Calculated properties

Q: What does PBE+D3(BJ) give for the (100) surface of rutile GeO2 in P42/mnm (6.6 Å film) (remark: doubtful: it includes the strain energy of another functional's geometry)?
A: The E<sub>surf</sub> is 1.15 J m-2.